Simulation summary

r²SCAN+rVV10 run on fluorinated wurtzite ZnO(101̄0) (F coverage 11.9 nm⁻²), Cl atom (bonded to 3 Zn of the surface) of reacted TiCl4 (split into Cl3Ti (on F, O and Zn) and Cl (on Zn)), coverage 0.75 × 10¹⁴ cm⁻² (remark: the surface is metastable, as it has a lower form; other products may be lower) finished: shortest bond length Cl-Zn (to the surface) = 2.34 Å, longest bond length Cl-Zn (to the surface) = 2.48 Å, height above the adsorbate-free surface's top heavy atom = -0.8 Å